Simulation summary

With HSE06, we obtain for a (100)-oriented surface of Br<sub>5</sub>Fr<sub>4</sub>Rb (Immm, orthorhombic) (10.2 Å thin film) a surface energy per unit area of 0.2 J m⁻².